Simulation summary

Q: What does r2SCAN meta-GGA give for the O-Sn pair (O_C–Sn_C) in cubic diamond (C) (q = -2) (remark: such values missed their lab check)?
A: The initial-state C 1s binding-energy shift from the perfect crystal (one atom 1.9 Å from the defect's centre) is -1.61 eV, the initial-state C 1s binding-energy shift from the perfect crystal (one atom 2.0 Å from the defect's centre, the lower in value of 2 sorts there) is -4.36 eV, the initial-state C 1s binding-energy shift from the perfect crystal (one atom 2.0 Å from the defect's centre, the higher in value of 2 sorts there) is -4.27 eV, the initial-state C 1s binding-energy shift from the perfect crystal (mean over 2 atoms 2.4 Å from the defect's centre) is -3.14 eV, the initial-state C 1s binding-energy shift from the perfect crystal (one atom 2.5 Å from the defect's centre, the lower in value of 2 sorts there) is -1.72 eV and the initial-state C 1s binding-energy shift from the perfect crystal (one atom 2.5 Å from the defect's centre, the higher in value of 2 sorts there) is -1.66 eV.

Q: What does r2SCAN meta-GGA give for F at the C position (F_C) in 4H-SiC (4H polytype, +1 charge state, C site with 4 Si neighbors at 1.89 Å) (remark: such values missed their lab check)?
A: The initial-state C 1s binding-energy shift from the perfect crystal (mean over 3 atoms 2.6 Å from the defect's centre, the lower in value of 2 sorts there) is 0.44 eV, the initial-state C 1s binding-energy shift from the perfect crystal (one atom 2.6 Å from the defect's centre, the higher in value of 2 sorts there) is 0.48 eV, the initial-state C 1s binding-energy shift from the perfect crystal (mean over 2 atoms 3.1 Å from the defect's centre, the lower in value of 2 sorts there) is 0.72 eV, the initial-state C 1s binding-energy shift from the perfect crystal (one atom 3.1 Å from the defect's centre, the higher in value of 2 sorts there) is 0.80 eV and the initial-state C 1s binding-energy shift from the perfect crystal (one atom 3.2 Å from the defect's centre) is 0.85 eV.